Computed values

Sc3In2N5 [Pm, No. 6] by DFT (r2SCAN) => net magnetic moment 0.00 μB per atom
LaMn2Ge2 [I4/mmm, No. 139] by DFT (r2SCAN) => net magnetic moment 0.00 μB per atom [lab value: saturation moment per atom 0.6 μB (ThCr2Si2 type, powder, 4.2 K, at 20 kOe, Faraday method)]
strontium zirconate [P21/c, No. 14] by DFT (r2SCAN) => energy above competing phases 123 meV/atom
Co2VSi [P63/mmc] by DFT (r2SCAN) => density 7.09 g/cm³, energy above competing phases 139 meV/atom, cohesive energy 5.02 eV/atom, states at Fermi level 0.55 per eV per atom
NaAlTe2 [C2/c, No. 15] by DFT (r2SCAN) => net magnetic moment 0.00 μB per atom
CoFeSe3 [Pca21, No. 29] by r2SCAN+rVV10 => formation energy -0.28 eV per atom
Ba3SiSe5 [P63mc, No. 186], (0001)-oriented surface by DFT (r2SCAN) (remark: perhaps lowered by a distortion) => surface energy 0.40 J/m²
manganese(IV) sulfate [P-3, No. 147] by r2SCAN+U+rVV10 => computed band gap 1.57 eV